Computed values

## Cs2AgLuF6 (Fm-3m)
r²SCAN results
electron density of states mass: 0.52 m_e
effective density of conduction states at 300 K: 9.3e+18 per cm³
distance to the next conduction band: 2.42 eV
hole mass: 3.5 m_e
hole density of states mass: 19 m_e
effective density of valence states at 300 K: 2.1e+21 per cm³

## Ce2CoTiS5 (Cmc2_1)
r²SCAN results
electron density of states mass: 3.5 m_e
effective density of conduction states at 300 K: 1.6e+20 per cm³
distance to the next conduction band of its spin: 0.00 eV
distance to the conduction bottom of the other spin: 0.17 eV
hole mass: 1.5 m_e
hole density of states mass: 1.1 m_e

## C15H10ClFO2S (P-1)
r²SCAN+rVV10 results
electron density of states mass: 7.6 m_e
effective density of conduction states at 300 K: 5.2e+20 per cm³
distance to the next conduction band: 0.04 eV
hole mass: 3.6 m_e
hole density of states mass: 3.2 m_e
effective density of valence states at 300 K: 1.5e+20 per cm³

## C5H12MnN2O9 (P-1)
r²SCAN+U+rVV10 results
electron density of states mass: 4.1 m_e
effective density of conduction states at 300 K: 2.1e+20 per cm³
distance to the next conduction band of its spin: 0.17 eV
distance to the conduction bottom of the other spin: 0.05 eV
hole mass: 24 m_e
hole density of states mass: 14 m_e

## BaCo2(AsO4)2 (R-3)
r²SCAN+U results
electron density of states mass: 0.27 m_e
effective density of conduction states at 300 K: 3.5e+18 per cm³
distance to the next conduction band of its spin: 1.81 eV
distance to the conduction bottom of the other spin: 0.16 eV
hole mass: 15 m_e
hole density of states mass: 15 m_e

## KAgY2F8 (Pmmm)
r²SCAN results
electron density of states mass: 0.75 m_e
effective density of conduction states at 300 K: 1.6e+19 per cm³
distance to the next conduction band: 1.77 eV
hole mass: 12 m_e
hole density of states mass: 21 m_e
effective density of valence states at 300 K: 2.4e+21 per cm³

## ScOsO4 (P2_1/c)
r²SCAN results
electron density of states mass: 7.9 m_e
effective density of conduction states at 300 K: 5.5e+20 per cm³
distance to the next conduction band of its spin: 0.00 eV
hole mass: 1.9 m_e
hole density of states mass: 2.0 m_e
effective density of valence states at 300 K: 7.2e+19 per cm³

## C12H10HgSe2 (P2_1/c)
r²SCAN+rVV10 results
electron density of states mass: 3.2 m_e
effective density of conduction states at 300 K: 1.4e+20 per cm³
distance to the next conduction band: 0.20 eV
hole mass: 1.8 m_e
hole density of states mass: 4.0 m_e
effective density of valence states at 300 K: 2e+20 per cm³